Computed values

LaRh2Si2N (I4/mmm) was studied in DFT-LDA, where its mean atomic volume equals 15.3 Å³ per atom.
Within DFT-LDA, Sn<sub>2</sub>PtS<sub>3</sub>Se<sub>3</sub> (Cm, no. 8) (under 3 GPa pressure) is found to have a calculated direct gap E<sub>g</sub>,dir of 1.039 eV.
Zr<sub>2</sub>CoSi<sub>2</sub> (C2/m, no. 12) (+0.8% axial strain in the [010] direction) was studied in DFT (PBEsol), where its D(E) averaged from about 0.2 eV below to about 0.2 eV above E<sub>F</sub> equals 0.702 states/eV per atom, its strain-induced change in total energy equals 0.519 meV/atom and its σ (uniaxial, tension positive) equals 1.475 GPa.
Ti<sub>2</sub>V<sub>4</sub>CN<sub>5</sub> (P3m1, no. 156) (lattice fixed to that of Ti<sub>2</sub>W<sub>4</sub>CN<sub>5</sub>) was studied in PBEsol+DMFT, where its largest long-lived d-shell local moment in the paramagnetic state equals 0.293 μB, its highest instantaneous on-site magnetic moment of the d electrons equals 1.766 μB and its quasiparticle mass enhancement factor m*/m<sub>b</sub> equals 1.302.
Ti<sub>2</sub>PdB<sub>2</sub> (Cmmm, no. 65) was studied in DFT (r2SCAN), where its lowest optical phonon frequency at Γ (imaginary shown as negative) equals 173.4 cm⁻¹.
Within hybrid DFT (HSE06), Sc<sub>2</sub>GeO (P6<sub>3</sub>/mmc, no. 194) is found to have a D(E) averaged from about 0.2 eV below to about 0.2 eV above E<sub>F</sub> of 0.370 states/eV per atom, a polycrystalline shear modulus in the Voigt-Reuss-Hill approximation of 81.70 GPa, a VRH Young's modulus of 202.1 GPa, an elastic stiffness coefficient c<sub>11</sub> of 215.3 GPa, an elastic stiffness coefficient c<sub>12</sub> of 62.75 GPa and an elastic stiffness coefficient c<sub>13</sub> of 88.55 GPa.
Within DFT (r2SCAN), YGaH<sub>6</sub> (R-3m, no. 166) (+2% (0001) biaxial strain, out-of-plane dimension fixed) is found to have a lowest optical phonon frequency at Γ (imaginary shown as negative) of -574.7 cm⁻¹.
Ti4NiAg (P4/mmm) (on the lattice of Ti4NiCu) was studied in vdW-DF3-opt2, where its D(E) averaged from about 0.2 eV below to about 0.2 eV above E<sub>F</sub> equals 0.578 states/eV per atom.